## SiH(CH3)3 + HCOOH → SiH(CH3)2(OCHO) + CH4 (gas-phase protonolysis)
ωB97X-D3(BJ) results
d(Si–O) of the new bond in the first product: 1.71 Å
MBO of the newly formed Si–O bond in product 1: 0.98
Si Hirshfeld charge (first product): 0.43 e
H-C distance (new bond, second product): 1.10 Å
Mayer's bond order for the new hydrogen-carbon bond in the second-listed product: 1.00

## the reaction NH3* + F* → NH2* + HF* on Cu(111)
optB88-vdW//rev-vdW-DF2 results
remark: not checked against measurements
ΔE_rxn (species adsorbed separately): 0.82 eV

## gas-phase reaction Zn(N(CH3)2)(C2H5) → Zn(C2H5) + N(CH3)2
a collision-limit estimate on ωB97M(2)//PBE0-D3(BJ) with Lindemann falloff results
remark: not checked against measurements
decadic logarithm of the maximum rate coefficient in s⁻¹ at 300 °C in 100 Pa of N2: -8.2

## the aqueous cleavage of the Al-O bond of [Al(OH)3-OSi(OH)3]⁻ (a cluster model of a silicate of Al) by H3PO4, 3 further explicit waters, etchant at 1 mol/L, a path on which the metal first binds the new group
r2SCAN-D4/SMD//B3LYP-D4 results
remark: this method missed its lab check; includes the metal's uptake of water; the metal may hold too few waters; forms with a further bridge, which can be much lower, were left out
ΔG of the product complex vs. separated reactants (25 °C): -32.5 kJ/mol

## CH2C* → CHC* + H* on the Si-terminated (10-11) surface of hexagonal MoSi2
r2SCAN+rVV10//rev-vdW-DF2 results
remark: not checked against measurements
ΔE_rxn (species adsorbed separately): -0.18 eV

## a-SiO2 (4.1 OH/nm²), reaction O-H* + SiH2(NEt2)2 → O-SiH(NEt2)2* + H2 (first ligand exchange), slab area 1.45 nm² per cell
rev-vdW-DF2//r2SCAN+rVV10 results
remark: r2SCAN+rVV10 missed its lab check on barriers; one patch of a glass that a learned potential made
intrinsic activation energy (adsorbed state to transition state): 1.37 eV
transition-state energy relative to the separated reactants: 0.18 eV
reverse energy barrier from the product state before desorption: 2.17 eV
largest energy rise from any state to any later state along the reaction coordinate, including product desorption: 1.37 eV

## c-BAs, P_i
G0W0 from r2SCAN + r2SCAN relaxation energies results
remark: a lower state may be missing; a charge may not be stable; not converged with the cell's size; not checked against measurements
transition level ε(0/1+) measured from the VBM: 0.78 eV

## amorphous In-Ga oxide (In:Ga = 2:1), O atom (bonded to 4 In at 2.10 to 2.34 Å), defect-free, quenched sample 1
HSE06 on r2SCAN geometries results
remark: such values missed their lab check; a learned potential made the glass
¹⁷O quadrupole coupling constant (C_Q): -2.10 MHz

## (0001)/(111)-oriented Ru(hcp)/Ir(fcc) interface, listed bottom to top, strain ≤ 0.3%, close-packed rows parallel
LAK + Landauer transport results
remark: the same calculation in r2SCAN missed its lab check; an idealized interface
RA product: 0.320 fΩ m²
mean reflection coefficient for electrons arriving from the bottom Ru layer: 32.9 %
mean electron reflectance for downward incidence from the upper Ir: 39.4 %
area-normalised Landauer conductance, G/A: 1.132 ×10¹⁵ S/m²

## gaseous Zn(SiH3)2, name: bis(silyl)zinc
ωB97M-V without VV10//ωB97X-D3(BJ) results
remark: not checked against measurements
rotationally averaged electronic polarisability in the static limit: 14.2 Å3

## NiCl2(10-14), top Ni atom (originally bonded to 5 Cl) carrying 2 NMe3, 1.44 nm^2 surface supercell
r2SCAN+rVV10 results
atoms-in-molecules (AIM) Bader charge of Ni: 1.14 e
total Bader charge of the ligands: 0.30 e
Δz(Ni), outward positive: 1.53 Å
shortest Ni-surface bond distance, d_min: 2.34 Å
residual coordination number of the Ni atom to the surface: 3

## gaseous CFClBr2, name: dibromochlorofluoromethane
PBE0-D3(BJ)//ωB97X-D3(BJ) results
vertical IP: 10.44 eV

## Si(100) 2×1 with both atoms of every dimer bearing one F, etch step H(g) → H (on its neighbour Si), with the surface's Si-Si parted (the first reaction of H• near the Si-Si back bond of (*Si)2(*SiF)SiF), 1.18 nm^2 surface supercell
HSE06-D3(BJ)//r2SCAN+rVV10 with a ωB97M-V cluster correction results
remark: not checked against measurements
energy of the product relative to the separated reactants: -0.93 eV

## gaseous CoBr(CO)2, name: bromodicarbonylcobalt
r2SCAN-D4//ωB97X-D3(BJ) results
remark: not checked against measurements
vertical IP: 9.00 eV
AIE: 8.99 eV
vertical electron affinity: 1.69 eV
adiabatic electron affinity: 2.24 eV
vertical photodetachment energy of the anion: 2.32 eV

## clean Ru(0001), reaction APTES → C9H22NO3Si* + H* (by C-H scission; APTES = (3-aminopropyl)triethoxysilane), in-plane cell area 1.01 nm², pressure of the gas 10 Pa
transition-state theory on rev-vdW-DF2//r2SCAN+rVV10 results
remark: this method missed its lab check on sticking probabilities; crowded by its periodic images; with estimated vibrations
Arrhenius activation energy referenced to the adsorbed state at 250 °C: 0.36 eV
decadic logarithm of the rate coefficient in s⁻¹ for reaction out of the adsorbed state at 250 °C: 9.2
log10 of the reverse rate constant in s⁻¹ at 250 °C: 2.7
log10 of the reaction probability per surface collision at 250 °C: 0.0

## a-HfO2/a-InGaZn4O7 interface with a nearby oxygen vacancy, 2.7 Å into the amorphous InGaZn4O7 from interface 1, total charge +2, reaction: H in the O vacancy + H on a nearby anion → the vacancy + H2
r2SCAN + harmonic transition-state theory results
remark: one path at one site in one model; only H's modes are counted; no tunnelling; not checked against measurements
hydrogen/deuterium rate ratio of the forward reaction at 125 °C: 3.8
hydrogen/deuterium rate ratio of the forward reaction at 400 °C: 2.4
KIE (k_H/k_D) of the reverse reaction at 125 °C: 2.5
KIE (k_H/k_D) of the reverse reaction at 400 °C: 2.1